DFT results

gas-phase reaction ZrCl3(OiPr) → ZrCl3(OH) + propene by ωB97M(2)//PBE0-D3(BJ) (remark: not checked against measurements) => enthalpy of reaction at 298 K 85.2 kJ/mol
gas-phase reaction Al(CH3CH(CH2)CH3)2F → Al(CH3CH(CH2)CH3)(CH3CHCH2)F + CH3 by CCSD(T)//PBE0-D3(BJ) (remark: not checked against measurements) => enthalpy of reaction at 298 K 327.9 kJ/mol
CoCl2 + SiH2 → Co(SiH2Cl)Cl (insertion, gas phase) by PBE0-D3(BJ)//ωB97X-D3(BJ) (remark: the same calculation in ωB97M-V missed its lab check on transition metals' reaction enthalpies; the bond is only partly broken in the product) => ΔH_rxn at 298 K -195.7 kJ/mol
gas-phase reaction SiH(CH3)3 → Si(CH3)2 + CH4 by rev-vdW-DF2//PBE0-D3(BJ) (remark: not checked against measurements) => enthalpy of reaction at 298 K 210.0 kJ/mol
gas-phase reaction B(NEt2)3 + NH3 → B(NH2)(NEt2)2 + HNEt2 by PBE0-D3(BJ) (remark: not checked against measurements) => enthalpy of reaction at 298 K -4.5 kJ/mol, reaction entropy ΔS_r (298 K, 1 bar) 50 J/(mol K)
gas-phase reaction SiI3N(C(CH3)(NCH3))(CH3) → CH3NC(CH3)NCH2 + SiHI3 by CCSD(T)//PBE0-D3(BJ) (remark: not checked against measurements) => enthalpy of reaction at 298 K 211.0 kJ/mol
gas-phase reaction SeHEt → SeH2 + C2H4 by ωB97M(2)//PBE0-D3(BJ) (remark: not checked against measurements) => enthalpy of reaction at 298 K 89.6 kJ/mol
gas-phase reaction Hf(NMe2)4 → HfH(NMe2)3 + MeN=CH2 by r2SCAN-D4//PBE0-D3(BJ) (remark: not checked against measurements) => enthalpy of reaction at 298 K 192.2 kJ/mol
gas-phase reaction Al(iBu)3 + H2O → Al(iBu)2(OH) + isobutane by ωB97M(2)//PBE0-D3(BJ) (remark: not checked against measurements) => enthalpy of reaction at 298 K -145.5 kJ/mol
exchange reaction Co(CH2CHCH2)(CO)3(g) + AlCl3(g) → CoCl(CO)3(g) + Al(CH2CHCH2)Cl2(g) by PBE0-D3(BJ)//ωB97X-D3(BJ) (remark: not checked against measurements) => ΔH_rxn at 298 K 66.7 kJ/mol
vapor-phase conversion of NiCl2 and CH3 into NiCl and CH3Cl by an abstraction mechanism by PW6B95-D3(BJ)//ωB97X-D3(BJ) (remark: the same calculation in ωB97M-V missed its lab check on transition metals' reaction enthalpies) => ΔH_rxn at 298 K -3.4 kJ/mol
vapor-phase oxidative addition (OA) step Ir(CH2CHCH2)(CO)2 + NH3 → IrH(CH2CHCH2)(NH2)(CO)2 by PBE0-D3(BJ)//ωB97X-D3(BJ) (remark: the same calculation in ωB97M-V missed its lab check on transition metals' reaction enthalpies; a species has a lower, rearranged form) => ΔH_rxn at 298 K 46.6 kJ/mol
gas-phase reaction BH2OC(CF3)(CHC(CF3)(O)) → BHOC(CF3)(CHC(CF3)(O)) + H by PBE0-D3(BJ) (remark: not checked against measurements) => enthalpy of reaction at 298 K 172.7 kJ/mol, reaction entropy ΔS at T = 298 K and p = 1 bar 105 J/(mol K)
gas-phase reaction CoCp(CO)2 + SiH(NH2)3 → CoH(CO)2 + Si(NH2)3(cyclo[CHCHCHCHCH]), second reactant: a molecular model of a hydride on nitride; surface modeled: silicon nitride by r2SCAN-D4//ωB97X-D3(BJ) (remark: not checked against measurements) => ΔH_rxn at 298 K 232.7 kJ/mol
the gas-phase silylation TiI4 + Si2Cl6 → Ti(SiCl3)I3 + SiCl3I by r2SCAN-D4//ωB97X-D3(BJ) (remark: not checked against measurements) => ΔH_rxn at 298 K 92.3 kJ/mol
the gas-phase addition MoO2F2 + HI → MoO(OH)F2I by ωB97M-V//ωB97X-D3(BJ) (remark: not checked against measurements) => ΔH_rxn at 298 K -18.7 kJ/mol, reaction Gibbs energy Δ_rG at 100 °C and 1 bar 30.8 kJ/mol, reaction Gibbs energy Δ_rG at 200 °C and 1 bar 44.2 kJ/mol, reaction Gibbs energy Δ_rG at 300 °C and 1 bar 57.5 kJ/mol, reaction Gibbs energy Δ_rG at 400 °C and 1 bar 70.7 kJ/mol